crystal  space group  case  functional  wire-grid extinction ratio at 365 nm [dB]  wire-grid transmittance at 365 nm [%]
Fe-Zn compound Fe$_4$Zn  Fmmm, No. 69  -  Meep, on r2SCAN  30.4  65
tin telluride (Sn$_2$Te$_5$)  C2/m, No. 12  gap: own, wavelength: 365, period: 100, width: 30, height: 150  Meep, on r2SCAN  30.6  67
V6O13  C2/m  -  Meep, on r2SCAN  9.7  80
Li-Ba-Ag-Bi compound LiBa$_2$Ag$_3$Bi$_4$  P4mm, No. 99  -  Meep, on r2SCAN  25.8  66
neodymium rhodium antimonide (Nd$_3$Rh$_7$Sb$_4$)  C2/m, No. 12  -  Meep, on r2SCAN  25.7  65
MoMn3B4  Pmm2  -  Meep, on r2SCAN  30.2  65
yttrium oxide (Y$_6$O)  Pnma, No. 62  -  Meep, on r2SCAN  16.1  60
K5Hg2Te5  C2/m  -  Meep, on r2SCAN+rVV10  8.6  77